First-principles data

WO3 (space group #14), N_O, crystallographic site 4e at (0.04, 0.54, 0.28), synthesis conditions most favoring the defect / r2SCAN with HSE06 band edges / formation energy E_f of the defect with charge +3 for a Fermi level at the top of the valence band -1.99 eV / formation energy E_f of the defect with charge +2 for a Fermi level at the top of the valence band -0.25 eV / formation energy E_f of the defect with charge 0 for a Fermi level at the top of the valence band 3.59 eV / formation energy E_f of the defect with charge -1 for a Fermi level at the top of the valence band 5.12 eV